Calculated properties

We ran PBE on alpha-SrSi2(001) (4.9 Å thick layer) (remark: doubtful: it includes the strain energy of another functional's geometry) and found that its surface energy per unit area is 0.80 J m⁻².
When ordered In0.2Al0.8Sb(11-20) (space group No. 160) (8.8 Å thick layer) is calculated with LDA (remark: doubtful: it includes the strain energy of another functional's geometry), the surface energy per unit area is 0.65 J m⁻².